compound	symmetry	case	functional	result
NaCaLa3Pt5As5	#9	-	DFT-r2SCAN	volume 22 Å³ per atom
Hf4TiN5	#166	-	DFT-r2SCAN	bulk modulus 278 GPa
GdAg8Hg16Ga7S32	#111	-	DFT-HSE06	computed band gap 1.2 eV
Ag2CdGeTe2Se2	#5	-	r2SCANh	formation energy -0.3 eV per atom
Sr7Cu16ZnO24	#1	-	DFT-r2SCAN	computed band gap 1.0 eV
Al3RuO6	#5	temperature: 300	Boltzmann equation in r2SCAN	mean lattice thermal conductivity at 300 K by the Boltzmann equation in r2SCAN 18.36 W/(m K); lattice thermal conductivity in its worst direction at 300 K by the Boltzmann equation in r2SCAN 16.31 W/(m K); ratio of the best direction's lattice thermal conductivity to the worst's at 300 K by the Boltzmann equation in r2SCAN 1.24; mean width of the phonons, as a share of their frequency, at 300 K by the Boltzmann equation in r2SCAN 0.80 %; share of the lattice thermal conductivity that is tunnelling between modes at 300 K by the Boltzmann equation in r2SCAN 3.00 %
Ni7FeGe8Te8O48	P-3	-	r2SCAN+U	formation energy -1.4 eV per atom
KBa3Sr4Ir4Ta4O24	P-42m	-	DFT-r2SCAN	volume 13 Å³ per atom
Zr6Sn3C4	P63/mmc	-	DFT-r2SCAN	volume 17 Å³ per atom
AlTcN2	#5	-	DFT-r2SCAN	largest atomic moment 0.76 μB; magnetisation 0.00 T; size of the spin polarisation at Fermi level 0.00 %; lead of parallel spins over the best other order -34.1 meV per magnetic atom
CoHf3Te6	#148	-	DFT-r2SCAN	volume 27 Å³ per atom
Mn4NiTe2	I4/mcm	-	DFT-r2SCAN	largest atomic moment 3.90 μB; magnetisation 0.00 T; size of the spin polarisation at Fermi level 0.00 %; lead of parallel spins over the best other order -11 meV per magnetic atom